DFT results

reduced-density amorphous InGaZnO4 (ρ = 4.75 g cm⁻³), O atom (neighbours Ga at 1.81 Å (which has 4 O), In at 2.12 Å (6 O), In at 2.15 Å (6 O); 1.58 Å from the defect) at an O vacancy (charge +2; the missing O was bonded to 3 In and 1 Ga; nearest metals In at 2.0 Å, Ga at 2.2 Å, In at 2.4 Å, In at 2.8 Å and Zn at 3.5 Å), 1 eV line broadening, absolute energy scale set by the measured peak of ZnO
functional: LAK with a full core hole on r²SCAN geometries
remark: not checked against measurements; a learned potential made the glass
O K-edge XAS peak cross-section (1st of 3 peaks): 0.94 Mb
O K-edge XAS peak cross-section (peak 2 of 3): 0.65 Mb
O K-edge XANES peak cross-section (peak 3 of 3): 0.50 Mb